Computed values

* Zr5Ga3 (P63/mcm, hexagonal): r²SCAN B0 113 GPa
* Ca11Al14O32 (31-2) surface (C2, monoclinic): r²SCAN (remark: may be polar) surface energy 1.31 J m-2
* PbTeO3 (P21/m, monoclinic): DD-r2SCANH with spin-orbit coupling Eg^dir − Eg (DD-r2SCANH) 0.30 eV
* Ca2AgSbO6 (P21/m): r²SCAN B0 121 GPa
* MnSb2Se4 (R-3m, rhombohedral): r2SCAN+rVV10 magnetic moment per atom 0.00 μB per atom
* Nb3C2 (R-3m): r²SCAN ΔHf -0.64 eV per atom
* SmNiSi3 (Cmmm), (131) surface: learned potential, on a structure that it relaxed and DFT didn't CO adsorption energy E_ads by machine-learned force field (MLFF-optimised geometry, not re-optimised with DFT) -1.45 eV
* CaSbO3 (R3): the study of doping limits (r2SCAN, against HSE06's band edges) n-type Fermi-level pinning position below the conduction band edge 2.58 eV, VBM-referenced Fermi energy at the hole-doping limit 1.94 eV
* HfCu (P4/nmm, tetragonal), NSP calculation: r2SCAN+rVV10 G-modulus 60.1 GPa, E 158 GPa
* RbBaTaS4 (Pnma): r²SCAN crystal density 4.21 g/cc, formation energy with respect to competing phases -40 meV/atom, cohesive energy per atom 4.96 eV per atom
* Mg6Zn7 (R-3m, rhombohedral): r²SCAN ΔHf -0.12 eV per atom
* Ti2GaGe3 (Amm2, orthorhombic): RPBE (remark: −0.06 eV on another face) RPBE ΔE_ads(*H) 0.34 eV
* Ag16BiGa7Al8S32 (I-4, tetragonal): r2SCANh crystal density 4.38 g/cc, formation energy with respect to competing phases 17 meV/atom
* Pd15TiSe32 (P1, triclinic): r²SCAN average volume per atom 21.0 Å³ per atom
* HfMoSi (210) surface (Pnma, orthorhombic): r²SCAN (remark: on (210), with the saddle 0.47 eV below the gas) DFT-r2SCAN reaction barrier for NH3 dissociation starting from the free molecule and clean surface 0.00 eV
* Zr6N5 (C2/m, monoclinic): PBEsol average volume per atom 12.9 Å³ per atom
* La8InAl7O24 (Pm-3m, cubic): HSE06 ΔHf -3.29 eV per atom
* Th4Si3S (I4/mmm), (100) surface: r²SCAN adsorption energy E_ads of H at the r2SCAN level -0.20 eV, DFT-r2SCAN NH2 adsorption energy -0.72 eV, r2SCAN adsorption energy of H relative to that of NH2 0.52 eV
* Cu4Hg8Ga3TaS16 (I-4): HSE06 computed band gap Eg 0.00 eV
* HfSi2O6 (C2/c, monoclinic), H at an interstitial site (H_i): r²SCAN binding energy of an extra hydrogen atom to the host lattice -2.42 eV, effective volume of one added hydrogen atom 2.3 Å^3, total magnetic moment of the cell with one extra H atom relative to the pristine cell 1 Bohr magnetons
* PbGe2I6 (R-3m, rhombohedral), H at an interstitial site (H_i): the study of a defect in DD-RSH-CAM (with r2SCAN+rVV10's lattice and size correction) DD-RSH-CAM acceptor transition level of the defect relative to the valence band maximum 1.41 eV, min(ET − EV, EC − ET) for the deepest defect level in DD-RSH-CAM 1.38 eV, Hi donor transition level below the CBM, calculated with DD-RSH-CAM 1.38 eV, E_f(H_i⁺) at the VBM (DD-RSH-CAM, relative to H2 gas) 0.35 eV
* Yb3Ge5 (10-10) surface (P-62m, hexagonal): r²SCAN NH3 adsorption energy ΔE_ads in the molecular state from r2SCAN -1.16 eV
* Ag16BiIn15Se16S16 (C2, monoclinic): HSEsol magnetic moment per atom 0.00 μB per atom
* K2AgP (Cmcm, orthorhombic): an optimally tuned hybrid (PBE-based) tuned percentage of short-range HF exchange 23.1 %, spatial spread of the Wannier orbital on which the hybrid functional is tuned 3.85 Å²
* LaPt2Al (Pnma, orthorhombic): r²SCAN weighted surface energy of the Wulff shape 1.205 J m-2, dominant facet family's share of the equilibrium crystal shape (ECS) area 27 %, Wulff shape flatness 1.06, crystal elongation from the Wulff construction 1.13, sphericity of the Wulff shape 0.95, formation energy of a 5 nm nanoparticle -1.003 eV per atom
* KMn5(SeO3)6 (C2/c, monoclinic): r2SCAN+U magnetic moment per atom 0.00 μB per atom
* CeBi3S6 (P21/m), (10-1) surface: RPBE (remark: relaxed again to an a axis 8% longer than its try's) adsorption energy of CO calculated with the RPBE functional -0.05 eV
* Zr5Sb4 (P63/mcm, hexagonal): r²SCAN crystal density 7.81 g/cc, formation energy with respect to competing phases 49 meV/atom, cohesive energy per atom 5.05 eV per atom, total DOS at the Fermi energy 0.70 per eV per atom
* Sr3In3Al (Imm2, orthorhombic): r2SCAN+rVV10 B0 31 GPa
* BaSr(O2)2 (100) surface (C2/m, monoclinic): r²SCAN surface energy 0.33 J m-2
* BiSbSi2Te6 (R3, rhombohedral): r2SCAN+rVV10 B0 24 GPa
* Ag2CdSnS4 (Pm, monoclinic), H at an interstitial site (H_i): r2SCAN+rVV10, against HSE06's band edges ΔE_form(H_i, q = +1) at the VBM 0.10 eV